Simulation summary

Task: estimate the transition-state theory on r2SCAN+rVV10 with PBEsol's prefactor result for an isolated Rh adatom on Rh(111) with 0.25 ML of Ge substituted into the surface layer (remark: not checked against measurements; the slab's magnetism may be an artefact; the added element's arrangement is assumed).
Answer: rate per path of hopping in the easiest direction (25 °C) 130 s⁻¹, rate per path of hopping in the easiest direction (100 °C) 16000 s⁻¹, rate per path of hopping in the easiest direction (250 °C) 3.8e+06 s⁻¹ and rate per path of hopping in the easiest direction (400 °C) 7.9e+07 s⁻¹